Computed values

Within rev-vdW-DF2//r2SCAN+rVV10, the reaction O-MoOCl3* + H → O-MoOCl2* + HCl (ligand's removal by a hydrogen atom; following O-H* + MoOCl4 → O-MoOCl3* + HCl; the grafted Mo is bonded to one O of the surface) on α-cristobalite SiO2(101) with 4.9 single silanols per nm² (1.63 nm² cell) (remark: not checked against measurements) is found to have an E(separated products) − E(separated reactants) of -2.05 eV.
C–O bond scission in cyclo[CH(O)CHCHCHCH]* to give C5H5* and O* on Ru(10-11) was studied in optB88-vdW//rev-vdW-DF2 (remark: not checked against measurements), where its reaction energy at infinite separation of the adsorbed species equals -1.15 eV.
the surface reaction CH3CC(ads) + O(ads) → CH2CC(ads) + OH(ads) on Mo(110) was studied in rev-vdW-DF2 (remark: not checked against measurements), where its reaction energy at infinite separation of the adsorbed species equals 1.27 eV.